Calculated properties

Crystal	Symmetry	Functional	Largest atomic spin magnetic moment [Bohr magnetons]
CuSiO₃	Ibam, #72	mBJ	0.806
Hf₆Co₇Al₁₆	Fm3̄m, #225	GGA-PBE	0.000
LaBi₂FeO₆	R3, #146	GGA-PBE	3.937
SrLaFe₂O₆	R32, #155	HSE	3.722